Computed values

r²SCAN+D4 predicts that the magnesium cadmium zinc telluride Mg₃CdZn₂Te₆ (space group P3m1) has a m_e* of 0.14 m0.
DFT (PBEsol) gives Mg2 O6 Si1 Sn1 (space group R3) (+1.5% strain applied along the [0001] axis) a m_e* of 0.37 m0.
LAK predicts that CaMgTe4 (space group P21/c) (remark: doubtful) has a m_e* of 0.88 m0.
DFT (PBE) predicts that cryolite-type Na3LuF6 (space group P21/c) has a m_e* of 0.56 m0.
r2SCAN meta-GGA predicts that Au1 O6 Sb1 Zn3 (space group R3̄c) has a m_e* of 0.30 m0.
DFT (PBE) gives Al2 As2 In1 P1 (space group Imm2) a m_e* of 0.09 m0.
RPBE gives Bi2TiWO8 (space group C2) a m_e* of 0.81 m0.
PW91 gives PdHgP4 (space group Pc) (remark: doubtful: the gap is so narrow that the bands may be inverted) a m_e* of 0.47 m0.
mBJ predicts that Al1 Ga1 In2 O1 S5 (space group Cm) has a m_e* of 0.25 m0.
rev-vdW-DF2 gives Ge2SSe (space group P21/m) (+1.2% biaxial strain in the (001) plane) a m_e* of 0.27 m0.
DFT (PBE) gives Al1 As1 O4 (space group I4̄) a m_e* of 0.64 m0.
DFT (PBE) gives MgAl2HfO6 (space group R32) a m_e* of 0.48 m0.